C3S8 (P-1), under 2 GPa pressure; HSE06+D3(BJ); calculated direct band gap 2.443 eV
Bi4Pt4Zr2Hf (Fmm2); DFT (PBEsol) (remark: doubtful: the gap is so narrow that the bands may be crossed or inverted); calculated electronic band gap 0.14 eV
MgPb3Se4 (R-3m), uniaxially strained by +1.5% along [1-100]; PET-OMAD-S (machine-learned potential); ΔE vs. the undeformed cell 0.835 meV atom⁻¹; tension-positive uniaxial stress 0.672 GPa
Ni5Co2Fe5 (C2/m), +2.25% shear, axes [010] and [001]; HSEsol; calculated electronic band gap 0.00 eV
Nb3GeO6 (P6322), on the lattice of Nb3SnO6; DFT (r2SCAN); average nearest-neighbor distance 2.146 Å; ⟨d_NN⟩ (Ge site, 6-fold coordination) 2.493 Å
Ir3Co3Cr2 (Fmmm); PBEsol+DMFT; largest screened d-shell local moment in the paramagnetic phase 1.147 Bohr magnetons; largest instantaneous d-electron local moment 2.377 Bohr magnetons; quasiparticle mass enhancement 1.910
Nb2PtSe6 (C2/m), (010) in-plane biaxial strain of +1.6%; GFN1-xTB (tight binding); mean density of states in a window of roughly ±0.2 eV centred on E_F 0.411 states/eV per atom
ordered TiTaSe3.5Te0.5 (Pm); r²SCAN+D3(BJ); E_f -1.04 eV per atom
HgPbSeTe (P4mm); rSCAN (remark: doubtful: it includes the strain energy of another functional's geometry); E_f -0.29 eV per atom
ZnO (P3m1), +1.2% biaxial strain in the (0001) plane; BLYP; directionally averaged hole effective mass (harmonic mean) 0.442 m0; ΔE vs. the undeformed cell 3.331 meV atom⁻¹; mean biaxial stress (tension positive) 2.893 GPa [observed: unstrained ZnO (wurtzite, P63mc): hole mass 0.59 m_e]
CHN5O3 (Cc); DFT (LDA) (remark: doubtful); directionally averaged hole effective mass (harmonic mean) 4.249 m0
NiZr4N5 (I4/m); DFT (r2SCAN); mean density of states in a window of roughly ±0.2 eV centred on E_F 0.297 states/eV per atom; spin polarization near the Fermi level -23.89 %; largest on-site spin moment 1.342 Bohr magnetons
Cd4AtI7 (Cm); r²SCAN+rVV10; E_f -0.95 eV per atom
Al4FeTi3 (P4/mmm); MACE-MPA-0 (machine-learned potential); single-crystal elastic constant C44 125.2 GPa; Poisson's ratio (Hill) 0.269; longitudinal wave velocity of the polycrystalline aggregate 7.323 km s⁻¹; speed of sound (shear waves, polycrystal) 4.117 km s⁻¹; θ_D from elastic constants 552.3 K
Nb2TaTi3GeSi2 (Imm2); PET-OMAD-S (machine-learned potential); E_f -0.68 eV per atom
TaHfGe (P4/nmm), under 5 GPa pressure; PET-OMat-S (machine-learned potential); volume per atom 17.9 Å3/atom